Simulation summary

Calculations on BaPdAuSn₂ intermetallic (#129) with DFT-r2SCAN yield a volume-normalised absorption cross-section of a small spherical particle in water over 400–700 nm of 25 μm²/μm³ and a volume-normalised absorption cross-section of a small spherical particle in water over 700–1350 nm of 5.4 μm²/μm³.